DFT results

Within r2SCAN molecular dynamics, one impact of a neutral 15 eV Ar atom on rearranged form of amorphous SiO2 with F (incident along the normal, aimed at a point 0.1 Å from the middle of the widest gap between the top atoms, on a line that passes 1.84 Å from F 0.5 Å below the top and 1.56 Å from O 1.2 Å below the top, slab at 0 K) (remark: not checked against measurements; one trajectory, not a mean; a learned potential made the glass) is found to have a polar emission angle of reflected argon, measured from the target normal of 30 ° and a θ_scat of reflected Ar (measured from the incident direction) of 150 °.
One impact of a neutral 5 eV Ar atom on (0001)-oriented graphite (target at 0 K, bombarded at 60° to the normal, line of incidence 1.62 and 0.99 Å from two C atoms in the top surface plane) was studied in r2SCAN molecular dynamics (remark: not checked against measurements; one trajectory, not a mean), where its polar emission angle of reflected argon, measured from the target normal equals 67 ° and its θ_scat of reflected Ar (measured from the incident direction) equals 53 °.